First-principles data

Within r2SCAN, Cr5B6 (#65) is found to have a volume of 8 Å³ per atom.

Within r2SCAN, La8Hf15Ir16Pt (#115) is found to have a shear modulus of 25 GPa and a Young's modulus of 71 GPa.

Within r2SCAN+rVV10, K2HfF6 (#15) is found to have a calculated least direct gap of 7.24 eV.

Within r2SCAN, the (11-20) surface of Zr5Pb3 (#193) is found to have a work function of 4.4 eV.